{"compound": "hexagonal Ni5Y", "space_group": "P6/mmm", "method": "r²SCAN", "states at the Fermi level per eV per atom of its element (Y 4d)": 0.24, "states at the Fermi level per eV per atom of its element (Ni 3d)": 0.69}
{"compound": "tetragonal Zn4Au8Y", "space_group": "I4/mmm", "method": "r²SCAN", "states at the Fermi level per eV per atom of its element (Y 4d)": 0.77, "states at the Fermi level per eV per atom of its element (Au 5d)": 0.069, "states at the Fermi level per eV per atom of its element (Zn 3d)": 0.007}
{"compound": "Cu4AgSb", "space_group": "F-43m", "method": "r²SCAN", "states at the Fermi level per eV per atom of its element (Cu 3d)": 0.048, "states at the Fermi level per eV per atom of its element (Ag 4d)": 0.027, "states at the Fermi level per eV per atom of its element (Sb 5s)": 0.012, "states at the Fermi level per eV per atom of its element (Sb 5p)": 0.21}
{"compound": "monoclinic Pu4Sb2AsN2", "space_group": "C2/m", "method": "r²SCAN", "states at the Fermi level per eV per atom of its element (N 2p)": 0.027}
{"compound": "monoclinic HgCs2F", "space_group": "C2/m", "method": "r2SCAN+rVV10", "states at the Fermi level per eV per atom of its element (Hg 5d)": 0.004, "states at the Fermi level per eV per atom of its element (F 2p)": 0.007}
{"compound": "monoclinic SnAu9", "space_group": "C2/m", "method": "r²SCAN", "states at the Fermi level per eV per atom of its element (Au 5d)": 0.089, "states at the Fermi level per eV per atom of its element (Sn 5s)": 0.11, "states at the Fermi level per eV per atom of its element (Sn 5p)": 0.46}
{"compound": "trigonal Al4Ti8CN3", "space_group": "P-3m1", "method": "r²SCAN", "states at the Fermi level per eV per atom of its element (Ti 3d)": 0.76, "states at the Fermi level per eV per atom of its element (Al 3p)": 0.14, "states at the Fermi level per eV per atom of its element (C 2p)": 0.027, "states at the Fermi level per eV per atom of its element (N 2p)": 0.037}
{"compound": "YMg3Ag4", "space_group": "P4/mmm", "method": "r²SCAN", "states at the Fermi level per eV per atom of its element (Y 4d)": 1.28, "states at the Fermi level per eV per atom of its element (Ag 4d)": 0.043}
{"compound": "tetragonal Zn2Mn6CN", "space_group": "P4/mmm", "method": "r²SCAN", "states at the Fermi level per eV per atom of its element (Mn 3d)": 0.44, "states at the Fermi level per eV per atom of its element (Zn 3d)": 0.010, "states at the Fermi level per eV per atom of its element (C 2p)": 0.19, "states at the Fermi level per eV per atom of its element (N 2p)": 0.043}
{"compound": "tetragonal AlZr4Si", "space_group": "P4/mcc", "method": "r²SCAN", "states at the Fermi level per eV per atom of its element (Zr 4d)": 0.84, "states at the Fermi level per eV per atom of its element (Al 3p)": 0.37, "states at the Fermi level per eV per atom of its element (Si 3p)": 0.16}
{"compound": "trigonal SrRa2N2", "space_group": "P-3m1", "method": "r2SCAN+rVV10", "states at the Fermi level per eV per atom of its element (Ra 6d)": 0.017, "states at the Fermi level per eV per atom of its element (Sr 4d)": 0.013, "states at the Fermi level per eV per atom of its element (N 2p)": 0.11}
{"compound": "La3Zn", "space_group": "P4/mmm", "method": "r²SCAN", "states at the Fermi level per eV per atom of its element (La 5d)": 0.78, "states at the Fermi level per eV per atom of its element (La 4f)": 0.091, "states at the Fermi level per eV per atom of its element (Zn 3d)": 0.013}
{"compound": "monoclinic Cu2Ca", "space_group": "C2/m", "method": "r²SCAN", "states at the Fermi level per eV per atom of its element (Ca 3d)": 0.45, "states at the Fermi level per eV per atom of its element (Cu 3d)": 0.079}
{"compound": "VAl", "space_group": "Cmmm", "method": "r²SCAN", "states at the Fermi level per eV per atom of its element (V 3d)": 0.52, "states at the Fermi level per eV per atom of its element (Al 3p)": 0.11}
{"compound": "TiMnSi", "space_group": "Pnma", "method": "r²SCAN", "states at the Fermi level per eV per atom of its element (Ti 3d)": 0.31, "states at the Fermi level per eV per atom of its element (Mn 3d)": 0.22, "states at the Fermi level per eV per atom of its element (Si 3p)": 0.048}
{"compound": "rhombohedral Ga3La4", "space_group": "R-3m", "method": "r²SCAN", "states at the Fermi level per eV per atom of its element (La 5d)": 1.13, "states at the Fermi level per eV per atom of its element (La 4f)": 0.13, "states at the Fermi level per eV per atom of its element (Ga 4s)": 0.027, "states at the Fermi level per eV per atom of its element (Ga 4p)": 0.78}
{"compound": "hexagonal Sn5Co6B2", "space_group": "P-62m", "method": "r²SCAN", "states at the Fermi level per eV per atom of its element (Co 3d)": 0.47, "states at the Fermi level per eV per atom of its element (Sn 5s)": 0.036, "states at the Fermi level per eV per atom of its element (Sn 5p)": 0.13, "states at the Fermi level per eV per atom of its element (B 2p)": 0.075}
{"compound": "tetragonal FeCr8", "space_group": "I4/mmm", "method": "r²SCAN", "states at the Fermi level per eV per atom of its element (Cr 3d)": 0.041, "states at the Fermi level per eV per atom of its element (Fe 3d)": 0.60}
{"compound": "YIrPtSi2", "space_group": "P4/nmm", "method": "r²SCAN", "states at the Fermi level per eV per atom of its element (Y 4d)": 0.49, "states at the Fermi level per eV per atom of its element (Ir 5d)": 0.21, "states at the Fermi level per eV per atom of its element (Pt 5d)": 0.13, "states at the Fermi level per eV per atom of its element (Si 3p)": 0.19}
{"compound": "monoclinic Zr2B", "space_group": "C2/m", "method": "r²SCAN", "states at the Fermi level per eV per atom of its element (Zr 4d)": 0.46, "states at the Fermi level per eV per atom of its element (B 2p)": 0.11}
{"compound": "trigonal Ga2Co3Ti", "space_group": "P-3m1", "method": "r²SCAN", "states at the Fermi level per eV per atom of its element (Ti 3d)": 0.29, "states at the Fermi level per eV per atom of its element (Co 3d)": 0.28, "states at the Fermi level per eV per atom of its element (Ga 4s)": 0.014, "states at the Fermi level per eV per atom of its element (Ga 4p)": 0.12}
{"compound": "rhombohedral Ga6In12Mg", "space_group": "R-3", "method": "r²SCAN", "states at the Fermi level per eV per atom of its element (In 5s)": 0.12, "states at the Fermi level per eV per atom of its element (In 5p)": 0.33, "states at the Fermi level per eV per atom of its element (Ga 4s)": 0.10, "states at the Fermi level per eV per atom of its element (Ga 4p)": 0.35}
{"compound": "orthorhombic Pd5Y3", "space_group": "Cmcm", "method": "r²SCAN", "states at the Fermi level per eV per atom of its element (Y 4d)": 0.46, "states at the Fermi level per eV per atom of its element (Pd 4d)": 0.10}
{"compound": "rhombohedral Al3MoZr2", "space_group": "R-3m", "method": "r²SCAN", "states at the Fermi level per eV per atom of its element (Zr 4d)": 1.20, "states at the Fermi level per eV per atom of its element (Mo 4d)": 0.84, "states at the Fermi level per eV per atom of its element (Al 3p)": 0.19}